At the PBEsol (partly with r2SCAN force constants) + T-matrix and Boltzmann transport level, the point defect F<sub>O</sub> in wurtzite BeO in #186 (q = +1, w/o free-carrier scattering, directional avg.) (remark: the same calculation in r2SCAN missed its lab check on dopants that give free carriers; the defect's scattering is probably a little low) shows a lattice contribution to the thermal conductivity at 300 K with 1 × 10¹⁷ defects per cm³ of 371 W m-1 K-1, a k<sub>L</sub> (300 K, defect conc. 1e18 cm⁻³) of 369 W m-1 K-1, a lattice heat conductivity for 1 × 10¹⁹ defects per cubic centimeter at 300 K of 350 W m-1 K-1, a κ<sub>latt</sub>(300 K) at a defect concentration of 1×10²⁰ cm⁻³ of 249 W m-1 K-1 and a κ<sub>L</sub> at 300 K with 1 × 10²¹ defects/cm³ of 111 W m-1 K-1. At the LAK on r2SCAN geometries level, the metal with the most spin at an O vacancy holding one H (charge 0; with one electron trapped on metals) in In-Ga-Zn oxide (amorphous, 1:1:2 metal atomic ratio) (remark: not checked against measurements; a learned potential made the glass; the isotropic part lacks core polarization; such forms are almost never the stable ones; most sites may ionize in a larger cell) shows an isotropic ¹¹⁵In hyperfine coupling (mean over 9 sites where that is In) of 4050 MHz, an A<sub>iso</sub>(¹¹⁵In) (min. of 9 sites where that metal is In) of 1980 MHz, a ¹¹⁵In isotropic hyperfine parameter a<sub>iso</sub> (upper end of the range over 9 sites where that metal is In) of 6236 MHz and a scatter (1σ) of the isotropic ¹¹⁵In hyperfine coupling (over 9 sites where that is In) of 1637 MHz. At the HSE06 on r2SCAN geometries level, an In atom (neighbours O at 2.14, 2.15, 2.20, 2.20, 2.35 and 2.59 Å; nearest metal Ga at 3.00 Å; 5.25 Å from the defect) at an O vacancy (charge +1; the missing O was bonded to 2 Ga and 1 Zn; nearest metals Ga at 1.7 Å, Ga at 1.8 Å, Zn at 3.3 Å, Ga at 3.9 Å and In at 3.9 Å) in low-density amorphous InGaZnO<sub>4</sub> (5.24 g/cm³) (remark: not checked against measurements; a learned potential made the glass; this method's Ga and In couplings were 30 to 70% too small in two measured radicals; the isotropic part lacks core polarization; this form is never the stable one in HSE06) shows a ¹¹⁵In Fermi contact hyperfine coupling of 34.9 MHz, an A<sub>min</sub>(¹¹⁵In) (hyperfine principal value of smallest magnitude) of 33.4 MHz, an intermediate-magnitude principal value of the ¹¹⁵In hyperfine tensor of 33.6 MHz and a largest-magnitude eigenvalue of the In-115 hyperfine matrix of 37.8 MHz. According to rev-vdW-DF2, Cu(hfac)(vtms) adsorbed on Al-terminated θ-CuAl2(001) (hfac: hexafluoroacetylacetonate, vtms: vinyltrimethylsilane, SiC5H12) (remark: this method missed its lab check on binding energies) has a harmonic Gibbs free energy of adsorption at 10 Pa and 200 °C of -1.84 eV, a harmonic Gibbs free energy of adsorption at 10 Pa and 300 °C of -1.52 eV and a harmonic Gibbs free energy of adsorption at 10 Pa and 400 °C of -1.21 eV. According to rev-vdW-DF2//r2SCAN+rVV10, BF3 adsorbed on Si(111), with one CH3 on each top Si atom (coverage 0.87 per nm², reacted: split into BCH3F2 (with CH3 from the surface, unbound) and F (on Si), 1 B-F bond opened) (remark: not checked against measurements; other products may be lower) has a reactive adsorption energy from the gas (negative if exothermic) of -0.38 eV. According to LAK on r2SCAN geometries, a Ga atom (bonded to 4 O; 3.40 Å from the defect) at interstitial H (charge -1; as H on metal; nearest metals Zn at 1.6 Å, Zn at 1.7 Å, Ga at 3.1 Å, In at 3.3 Å and In at 3.3 Å) in In-Ga-Zn oxide (amorphous, 3:1:2 metal atomic ratio) (remark: such values missed their lab check; a learned potential made the glass; usually not the lowest form at this charge) has a ⁷¹Ga quadrupole coupling constant (C_Q) of 10.6 MHz. At the r2SCAN-D4//ωB97X-D3(BJ) level, the reaction GeFBr<sub>2</sub>(g) + e⁻ → GeBr<sub>2</sub>⁻(g) + F(g) (remark: not checked against measurements) shows a 0 K thermochemical threshold energy of 1.74 eV. At the B3LYP-D4/C-PCM with no outer waters level, the [VF<sub>3</sub>(H<sub>2</sub>O)<sub>3</sub>]⁺ cation in water (six-coordinate octahedral, total spin 1/2) shows a length of the O–H bond to the most positive H atom of 0.975 Å, a zero-point vibrational energy (ZPVE) of 214.9 kJ mol⁻¹ and a V coordination number of 6. At the LAK on r2SCAN geometries level, an O atom (bonded to 1 In, 1 Ga and 2 Zn; 3.64 Å from the defect) at interstitial H (charge -1; as H on metal; nearest metals Ga at 1.7 Å, Ga at 1.8 Å, In at 2.7 Å, Zn at 3.0 Å and Ga at 3.3 Å) in In-Ga-Zn oxide (amorphous, 2:1:2 metal atomic ratio) (remark: such values missed their lab check; a learned potential made the glass; usually not the lowest form at this charge) shows an electric quadrupole coupling constant C_Q of the O-17 nucleus of 2.32 MHz. According to RPBE, a single Ru adatom on Ru(0001) with Ga in a quarter of its top layer (remark: not checked against measurements; functionals disagree on its spin; the added element's arrangement is assumed) has a minimum activation energy for surface diffusion by hopping of 0.730 eV. According to r²SCAN, oxygen vacancy in TiN(111)/a-HfO<sub>2</sub>/TiN(111) stack with 5.2 extra O atoms per nm² (at interface 1, 1.3 Å away from the last atomic plane of the electrode, bonded to 1×Hf and 3×Ti, 8.6×10¹³ cm⁻²) (remark: one site in one model; the defect moves or rebonds away from this site) has a number of electrons transferred from the defect to the electrode (Bader) of 1.33 and a nearest Ti-Ti distance spanning the vacancy of 2.85 Å. At the HSE06 (partly with r2SCAN force constants) + T-matrix and Boltzmann transport level, O on Sb's site in AlSb in F-43m (charge -1, O relaxed off the site, no free-carrier scattering) (remark: the same calculation in r2SCAN missed its lab check on dopants that give free carriers; the defect's scattering is probably a little low) shows a defect concentration giving Δκ<sub>L</sub>/κ<sub>L</sub>,0 = −10% at 300 K of 1e+18 per cm³ and a defect concentration giving Δκ<sub>L</sub>/κ<sub>L</sub>,0 = −50% at 300 K of 1.3e+19 per cm³. At the r2SCAN+rVV10 level, B1-phase GaN with Mg occupying 16.7% and Hf occupying 16.7% of cation sites (relaxed lattice parameters and positions (zero stress), one Ga<sub>32</sub>Mg<sub>8</sub>Hf<sub>8</sub>N<sub>48</sub> SQS, no configurational averaging) shows a mean Ga charge state from Bader partitioning, positive for electron loss of 1.72 e, a mean Hf charge state from Bader partitioning, positive for electron loss of 2.42 e, a mean Mg charge state from Bader partitioning, positive for electron loss of 1.72 e and a mean N charge state from Bader partitioning, positive for electron loss of -1.84 e. At the ωB97M-V//ωB97X-D3(BJ) level, the gas-phase fragmentation of Rh(CO) into atomic rhodium and CO (remark: not checked against measurements; a ground state's spin is unsure; an atom's spin-orbit lowering may be too small) shows a ΔE<sub>diss</sub>(0 K) of 2.15 eV. According to HSE06-D3(BJ)//r2SCAN+rVV10, the reaction [CH3S]* + MoCl5 → Cl* + [CH3S]MoCl4 at a full inhibitor layer of methanethiol (bound by MeSH + OH* → CH3S* + H2O; 4.5 per nm²) on a-Al<sub>2</sub>O<sub>3</sub> (7.2 OH/nm²) (surface cell area 1.11 nm²) (remark: not checked against measurements; one patch of a glass that a learned potential made; the slab has a lower form) has an energy of the separated products relative to the separated reactants of -0.85 eV. According to r²SCAN, polar orthorhombic (Pca21) Hf0.5Zr0.5O2 with La on 6.25% of the cation sites, Ge on 3.12% of the cation sites and compensating vacancies on 1.56% of the O sites (stress-free, one quasi-random Zr15Hf14La2GeO63 cell, uniform polarization reversal with the polar and spacer layers swapping roles) (remark: not checked against measurements; includes an atom's hop to another site) has a ferroelectric switching energy barrier of 34.1 meV per formula unit, an energy offset of the reversed-polarization state from the starting state, without dopant migration of -3.4 meV per formula unit and a switched charge density along c divided by two (P<sub>s</sub>) of 46.4 μC cm⁻².